First-principles data

| formula | space group | case | theory | remark | ΔH_f [eV atom⁻¹] | experiment |
|---|---|---|---|---|---|---|
| Sc2SeTe2 | Cm | - | PBE+D3(BJ) | - | -1.2 | - |
| Ge3C | P-4m2 | - | PET-OMAD-S (machine-learned potential) | - | 0.5 | - |
| TiMnO2Br2 | - | 2D form | GGA-PBEsol | - | -1.9 | - |
| MoTa2Si6 | Immm | - | GGA-PBE | - | -0.4 | - |
| ZrHfC2O8 | I-4m2 | - | GGA-PBE | doubtful: it includes the strain energy of another functional's geometry | -2.3 | - |
| AgSrSH | P4/nmm | - | r²SCAN | - | -0.9 | - |
| TiBiFe2O6 | R3 | - | GGA-PBE | doubtful: it includes the strain energy of another functional's geometry | -1.6 | - |
| WNbSi | P-62m | - | GGA-PBE | - | -0.4 | - |
| Al2CrB6 | R-3m | - | LDA | doubtful: it includes the strain energy of another functional's geometry | -0.2 | - |
| stishovite (SiO2) | P42/mnm | - | LDA | - | -3.2 | formation enthalpy -874.4 kJ/mol (stishovite, 298 K) |
| ZrHfGe2O8 | I-4 | - | r²SCAN | doubtful: it includes the strain energy of another functional's geometry | -2.8 | - |
| Bi2ScAlO6 | P-6m2 | - | rSCAN | doubtful: it includes the strain energy of another functional's geometry | -2.3 | - |